DFT results

1. the reaction H2* + O* → OH* + H* on Mo/Si-terminated tetragonal MoSi2(110): rev-vdW-DF2 transition-state H–H bond length for the bond being broken 1.03 Å, H···O distance in the TS geometry (bond making) 1.33 Å, imaginary frequency of the transition state (magnitude, rigid slab) 1311 cm^-1, q_Bader(ads) at the TS -1.34 e, ZPVE correction to the forward barrier height -0.05 eV